Computed values

Ir (iridium) (Fm$\bar{3}$m), pair of off-center substitutional O atoms on Ir sites, 108-site supercell, 2.29 Å apart, on lattice sites 2.72 Å apart, sharing no host neighbours, one O beside 2 Ir, one O beside 3 Ir
functional: r2SCAN
O displacement from the ideal lattice site (smaller of 2 distinct values): 1.18 Å
largest of the 2 distinct O off-site displacements: 1.34 Å

polar Pca2₁ HfO$_{2}$ containing Sr on 3.12% of cation sites together with compensating O-site vacancies on 1.56% of O sites, (001)-oriented film at -3% epitaxial strain, biaxial, one Hf$_{31}$SrO$_{63}$ special quasirandom structure, uniform switching in which polar layers become spacers and vice versa
functional: LDA
remark: the same calculation in r2SCAN+rVV10 missed its lab check; real films switch at far lower fields
theoretical intrinsic coercivity from the steepest slope of the polarization-reversal path, forward: 15.1 MV/cm
theoretical intrinsic coercivity from the steepest slope of the polarization-reversal path, backward: 13.9 MV/cm